Within MS0, a neutral native titanium interstitial (Ti$_\text{i}$) in TiZrCSe (P6$_{3}$mc, no. 186) (32-atom cell, from the pure elements) (remark: doubtful: it includes the strain energy of another functional's geometry) is found to have a formation energy of 4.43 eV. A neutral silicon-on-rhodium antisite defect (SiRh) in Rh$_{2}$TiSi (I4/mmm, no. 139) (32-atom cell, from the pure elements) was studied in DFT (PBEsol), where its formation energy equals 2.09 eV. A neutral antimony-on-phosphorus antisite defect (SbP) in Ti$_{4}$C$_{2}$SbP (P$\bar{6}$m2, no. 187) (32-atom cell, from the pure elements) was studied in DFT (PBEsol), where its formation energy equals 2.21 eV. A neutral Mg-on-Zn antisite (site 1 of 2) in Mg3Zn4O7 (C2/m) (42-atom cell, from the pure elements) was studied in DFT-LDA (remark: doubtful: it includes the strain energy of another functional's geometry), where its formation energy equals -2.69 eV. A neutral vacant palladium site (VPd) (site 3 of 3) in Pd$_{4}$Ca$_{2}$Ge$_{3}$Si (P$\bar{4}$m2, no. 115) (30-atom cell, from the pure elements) was studied in r2SCAN meta-GGA, where its formation energy equals 1.45 eV. Within r2SCAN+SOC, a neutral native indium interstitial (In$_\text{i}$) in In$_{3}$AgPtIrY$_{3}$ (P3, no. 143) (27-atom cell, from the pure elements) (remark: doubtful: it includes the strain energy of another functional's geometry) is found to have a formation energy of 2.19 eV. A neutral vacant phosphorus site (VP) (site 1 of 4) in GaIn$_{2}$BP$_{4}$ (Pm, no. 6) (32-atom cell, from the pure elements) was studied in DFT-LDA (remark: doubtful: it includes the strain energy of another functional's geometry), where its formation energy equals 0.79 eV. A neutral vacant silver site (VAg) (site 4 of 5) in Cu$_{4}$Ag$_{5}$ (I4mm, no. 107) (36-atom cell, Ag-rich) was studied in DFT (PBEsol) (remark: doubtful: it relaxed to a cell whose proportions differ from the given one's by over 8%), where its formation energy equals 1.07 eV. A neutral La vacancy (site 2 of 2) in La3Pt4Ge2 (C2/m) (27-atom cell, from the pure elements) was studied in DFT (PBEsol), where its formation energy equals 4.59 eV. A neutral Al-on-Sc antisite in Sc2Zn3Al (P63/mmc) (36-atom cell, from the pure elements) was studied in DFT (PBEsol), where its formation energy equals 0.98 eV. Within r2SCAN meta-GGA, a neutral gallium-on-silver antisite defect (GaAg) in Ga$_{2}$AgLa$_{2}$ (C2/m, no. 12) (30-atom cell, from the pure elements) is found to have a formation energy of -0.68 eV. A neutral vacant vanadium site (Va$_\text{V}$) in VMgO$_{2}$ (C2/m, no. 12) (32-atom cell, from the pure elements) was studied in HSE06 hybrid DFT (remark: doubtful: it includes the strain energy of another functional's geometry), where its formation energy equals 2.45 eV. A neutral zinc-on-gallium antisite defect (ZnGa) in GaZnPdRu (F$\bar{4}$3m, no. 216) (32-atom cell, from the pure elements) was studied in SG4 (remark: doubtful: it includes the strain energy of another functional's geometry), where its formation energy equals 0.79 eV. Within HSE06 hybrid DFT, a neutral Ga vacancy in NbPt6Ga (P4/mmm) (32-atom cell, from the pure elements) (remark: doubtful: it includes the strain energy of another functional's geometry) is found to have a formation energy of 2.48 eV. Within DFT (PBEsol), a neutral native tellurium interstitial (Te$_\text{i}$) in Y$_{8}$Ge$_{5}$Te (I$\bar{4}$, no. 82) (28-atom cell, from the pure elements) is found to have a formation energy of 0.59 eV. Within r2SCAN meta-GGA, a neutral vacant hafnium site (VHf) in PdFe$_{4}$Hf (F$\bar{4}$3m, no. 216) (24-atom cell, from the pure elements) is found to have a formation energy of 4.08 eV. A neutral C interstitial in HfZn8 (I4/mmm) (27-atom cell, Hf-rich) was studied in DFT (PBEsol), where its formation energy equals 1.39 eV. Within r2SCAN+D3(BJ)-ATM, a neutral vacant zinc site (VZn) (site 2 of 4) in ordered Mg$_{0.125}$Zn$_{0.875}$O (C2, no. 5) (32-atom cell, from the pure elements) is found to have a formation energy of 6.28 eV. Within r2SCAN+D4, a neutral aluminum-on-gallium antisite defect (AlGa) (site 2 of 6) in AlGa$_{3}$N$_{3}$P (P3m1, no. 156) (48-atom cell, from the pure elements) is found to have a formation energy of -0.85 eV. Within r2SCAN+rVV10, a neutral iron-on-rhodium antisite defect (FeRh) in RhFeNb$_{6}$ (Pm$\bar{3}$, no. 200) (32-atom cell, from the pure elements) is found to have a formation energy of 1.63 eV. Within HSE06 hybrid DFT, a neutral Rh vacancy (site 2 of 2) in Rh2PtAl (I-4m2) (32-atom cell, from the pure elements) (remark: doubtful: it includes the strain energy of another functional's geometry) is found to have a formation energy of 0.65 eV. Within r2SCAN meta-GGA, a neutral Sn-on-Zn antisite in BaCaZn2Sn2 (P-3m1) (24-atom cell, from the pure elements) is found to have a formation energy of 0.41 eV. A neutral H interstitial in CoPd7 (Fm-3m) (32-atom cell, Pd-rich) was studied in HSE06 hybrid DFT (remark: doubtful: it includes the strain energy of another functional's geometry), where its formation energy equals 0.07 eV. Within r2SCAN meta-GGA, a neutral native copper interstitial (Cu$_\text{i}$) in Cu$_{3}$TiS$_{4}$ (P$\bar{4}$3m, no. 215) (32-atom cell, from the pure elements) (remark: doubtful: it includes the strain energy of another functional's geometry) is found to have a formation energy of -0.54 eV. Within PET-MAD-S 1.6 (machine-learned potential), a neutral vacant sulfur site (VS) (site 3 of 7) in SnW$_{3}$S$_{7}$Se (P3m1, no. 156) (36-atom cell, from the pure elements) (remark: doubtful: it includes the strain energy of another functional's geometry) is found to have a formation energy of -0.85 eV. A neutral O vacancy (site 2 of 2) in As2OS2 (P1) (30-atom cell, from the pure elements) was studied in rVV10, where its formation energy equals 2.73 eV. A neutral vacant zirconium site (VZr) in AgAuZr$_{2}$ (P4/mmm, no. 123) (32-atom cell, from the pure elements) was studied in MS1 (remark: doubtful: it includes the strain energy of another functional's geometry), where its formation energy equals 1.98 eV. A neutral arsenic-on-copper antisite defect (AsCu) (4-fold site) in Cu$_{3}$MgBa$_{2}$As$_{4}$ (P$\bar{4}$m2, no. 115) (30-atom cell, from the pure elements) was studied in r2SCAN meta-GGA, where its formation energy equals 1.46 eV. A neutral vacant gold site (VAu) (6-fold site) in Sn$_{3}$Au$_{3}$Sr (Pmmn, no. 59) (28-atom cell, from the pure elements) was studied in DFT (PBEsol), where its formation energy equals 0.76 eV. Within DFT (PBEsol), a neutral Mg-on-Sc antisite in MgSc2InN (P4/mmm) (30-atom cell, from the pure elements) is found to have a formation energy of 1.49 eV. Within DFT (PBEsol), a neutral vacant tungsten site (VW) in WTa$_{2}$Si$_{2}$ (P4/mbm, no. 127) (30-atom cell, from the pure elements) is found to have a formation energy of 1.84 eV. A neutral gallium-on-tantalum antisite defect (GaTa) in Ga$_{2}$Pd$_{9}$Ta (P4/mmm, no. 123) (48-atom cell, from the pure elements) was studied in PET-OMAD-S (machine-learned potential), where its formation energy equals 0.49 eV.